Calculated properties

the reaction Ti(N(CH3)2)(NH2)* → Ti(N(CH3)2)(NH)* + H* on N/Ti-terminated TiN(100) | optB88-vdW//rev-vdW-DF2 (remark: this method puts whole depositions too far uphill) | reaction energy at infinite separation of the adsorbed species: 0.61 eV
reaction Co(EtCp)* + H* → Co* + EtCpH* on Al/Co-terminated CoAl(110), EtCpH: 1-ethylcyclopentadiene | r2SCAN+rVV10//rev-vdW-DF2 (remark: this method puts whole depositions too far uphill; the energy of spin polarization is rev-vdW-DF2's; the program warned about an electronic state; the slab's lower magnetic state isn't used) | reaction energy at infinite separation of the adsorbed species: 1.09 eV
step in which adsorbed MoO2Br2 and adsorbed SiCl3 react to give adsorbed MoO2Br and adsorbed SiBrCl3 on Si-terminated Mo3Si(110) | RPBE//rev-vdW-DF2 (remark: this method puts whole depositions too far uphill; an adsorbed state has a lower form, perhaps behind a barrier) | reaction energy at infinite separation of the adsorbed species: 0.77 eV
wurtzite CoO(0001) with 5.7 bridging OH per nm² (a model of cobalt's native oxide), reaction O-H* + HfCl4 → O-HfCl3* + HCl at a full inhibitor layer of acetylacetone (enol) (bound by Hacac + OH* → C5H7O2* + H2O; 2.8 per nm²), 1.40 nm² cell | optB88-vdW//r2SCAN+rVV10 (remark: not checked against measurements; this method nearly closes the oxide's gap) | ΔE, separated reactants → separated products: -1.16 eV
amorphous HfO2 with 6.7 OH per nm², reaction O-[C5H13O2Si]* + HfCp(NMe2)3 → O-Hf(C5H5)(NMe2)2* + [C5H13O2Si]NMe2* (HfCp(NMe2)3 = (cyclopentadienyl)tris(dimethylamido)hafnium) at a full inhibitor layer of trimethoxy(propyl)silane (bound by Si(nPr)(OMe)3 + H* → SiC5H13O2* + CH4O; 2.5 per nm²), less one molecule per cell,, 1.19 nm² cell | rev-vdW-DF2//r2SCAN+rVV10 (remark: not checked against measurements; one patch of a glass that a learned potential made; other bonds change too) | adsorbed-product state energy with respect to the isolated reactants: 0.13 eV
Ru(C2H5)F4* + H* -> RuF4* + C2H6* on Ru (0001) | RPBE//rev-vdW-DF2 (remark: this method puts whole depositions too far uphill) | reaction energy at infinite separation of the adsorbed species: -0.08 eV
the reaction ring-C6* → chain-C6* on Si-terminated TaSi2(10-12), chain-C6: a chain of bare carbon atoms, ring-C6: a ring of bare carbon atoms | optB88-vdW//rev-vdW-DF2 (remark: not checked against measurements; the surface itself rearranges) | reaction energy at infinite separation of the adsorbed species: -1.07 eV
MoO2I(ads) → MoOI(ads) + O(ads) on the Mo(321) surface | optB88-vdW//rev-vdW-DF2 (remark: this method puts whole depositions too far uphill) | reaction energy at infinite separation of the adsorbed species: -0.77 eV
pristine W(110), reaction C2H5S* → C2H5* + S* at a full inhibitor layer of diethyl sulfide (bound by Et2S → C2H5S* + C2H5*; 2.7 per nm²), 1.48 nm² cell | RPBE//r2SCAN+rVV10 (remark: r2SCAN+rVV10 missed its lab check on layers' densities and losses; the products may lie far above their lowest places) | reaction energy before product desorption: -0.46 eV
CH3CH2CH3* -> CH3CH2CH2* + H* on PtSi(011) with Si termination, in the b < a < c setting | rev-vdW-DF2 (remark: not checked against measurements) | reaction energy at infinite separation of the adsorbed species: -1.04 eV
a-Si3N4 with 4.3 NH2/nm² and 4.3 NH/nm², reaction Ru(chd)(CO)3 → Ru(chd)(CO)2* + CO (Ru(chd)(CO)3 = tricarbonyl(1,3-cyclohexadiene)ruthenium) at a full inhibitor layer of acetic acid (bound by AcOH + NH2* → C2H3O2* + NH3; 4.3 per nm²), less one molecule per cell,, 1.16 nm² cell | ωB97M-V//r2SCAN+rVV10 (remark: not checked against measurements; its edge-sharing tetrahedra may be unusually reactive; one patch of a glass that a learned potential made; the slab has a lower form) | adsorbed-product state energy with respect to the isolated reactants: 0.03 eV | ΔE, separated reactants → separated products: 0.37 eV
the reaction cyclo[CCHCH(O)CHCHCH]* → cyclo[CCCH(O)CHCHCH]* + H* on Ir(211) | r2SCAN+rVV10//rev-vdW-DF2 (remark: not checked against measurements) | reaction energy at infinite separation of the adsorbed species: -0.57 eV
Si0.5Ge0.5(100)-(2×1), with one Cl on each dimer atom, etch step (*Ge)2SiCl2 + HCl(g) → (*Ge)SiCl3 + *GeH (HCl breaking the Si-Ge back bond; once the site has reacted with 1 Cl2), at the Si that starts bonded to Cl at 2.03, Cl at 2.09, Ge at 2.37 and Ge at 2.43 Å, whose 2.37 Å bond breaks, 1.22 nm² cell | RPBE//r2SCAN+rVV10 (remark: not checked against measurements; includes the strain of a crowded layer; one random arrangement of the alloy; other bonds change too) | reaction energy ΔE_r (product relative to isolated reactants): 0.54 eV
C2H5* + O* -> CH3CH* + OH* on Cu (111) | RPBE//rev-vdW-DF2 (remark: not checked against measurements) | reaction energy at infinite separation of the adsorbed species: 0.16 eV
reaction Ru(dmbd)(CO)* → Ru(dmbd)* + CO* on Al-terminated RuAl(100), dmbd: 2,3-dimethylbutadiene | RPBE//rev-vdW-DF2 (remark: this method puts whole depositions too far uphill) | reaction energy at infinite separation of the adsorbed species: 1.46 eV
amorphous-phase HfSiO4, reaction Hf-O + H2O → Hf-OH + H-O of one molecule with one Hf-O bond, at one 2.24 Å bond picked as typical, with the attacked Hf bonded to 6 O, and the leaving O to 1 Si and 2 Hf at angles of 104° and 127° to the bond | r2SCAN+rVV10 (remark: this method missed its lab check on reaction energies; a learned potential made the glass; other bonds change too; the search is unsure in glasses with a metal; the attacked bond doesn't fully break) | energy of reaction from the separated gas molecule and glass, negative when energetically favored: -0.30 eV
CH3NHCH(ads) → CH3NHC(ads) + H(ads) on the Co(0001) surface | r2SCAN+rVV10//rev-vdW-DF2 (remark: not checked against measurements) | reaction energy at infinite separation of the adsorbed species: -0.45 eV
reaction Mo(N(CH3)2)* + H* → Mo* + HN(CH3)2* on Si-terminated tetragonal MoSi2(112) | r2SCAN+rVV10//rev-vdW-DF2 (remark: this method puts whole depositions too far uphill) | reaction energy at infinite separation of the adsorbed species: 0.74 eV
cleavage of fluorine from surface-bound Al(C2H5)F2, with Al(C2H5)F and F both staying adsorbed, on Al3Ta(110) terminated by aluminum | rev-vdW-DF2 (remark: this method puts whole depositions too far uphill) | reaction energy at infinite separation of the adsorbed species: 0.73 eV
bare Si(100) surface with buckled (asymmetric) dimers ordered p(2×2), reaction MoCl5 → MoCl4* + Cl* (dissociative adsorption), 1.18 nm² cell | HSE06-D3(BJ)//r2SCAN+rVV10 (remark: not checked against measurements; its electronic state is in doubt; other bonds change too) | ΔE_rxn from the separated reactants to the product: -5.29 eV
reaction Al(CH3CH(CH2)CH3)2(Cp)* → Al(CH3CH(CH2)CH3)(Cp)* + CH3CH(CH2)CH3* on Al-terminated θ-CuAl2(001) | optB88-vdW//rev-vdW-DF2 (remark: this method puts whole depositions too far uphill; a bond is so stretched that an adsorbate may be little more than its pieces) | reaction energy at infinite separation of the adsorbed species: -0.26 eV
α-cristobalite SiO2(101) with 4.9 single silanols per nm², reaction O-Zr(NMe2)3* + NH3 → O-Zr(NH2)(NMe2)2* + HNMe2 (co-reactant's ligand exchange; following O-H* + Zr(NMe2)4 → O-Zr(NMe2)3* + HNMe2; the grafted Zr is bonded to one O and one OH of the surface), 1.63 nm² cell | r2SCAN+rVV10 (remark: not checked against measurements; other bonds change too) | energy of reaction between isolated reactants and isolated products: -1.02 eV | product-complex energy relative to the separated reactants (products adsorbed, not yet desorbed): -1.91 eV | energy cost of desorbing the gaseous product from the surface: 0.89 eV
fluorinated (10-10) facet of wurtzite-phase ZnO carrying 11.9 F per square nanometre, ligand transfer F* + TiCl4 → Cl* + TiFCl3, which hands Cl to a top Zn atom (originally bonded to 4 F and 1 O), 1.34 nm² cell | ωB97M-V//r2SCAN+rVV10 (remark: not checked against measurements; the surface is metastable, as it has a lower form) | E_rxn, isolated reactants to isolated products: -0.81 eV | final-state energy before desorption, relative to the separated reactants: -0.71 eV
dissociation of adsorbed Ta(CH3O)2(NH) to adsorbed Ta(CH3O)(NH) and CH3O on N-terminated ε-TaN(10-11) | RPBE//rev-vdW-DF2 (remark: this method puts whole depositions too far uphill) | reaction energy at infinite separation of the adsorbed species: 0.05 eV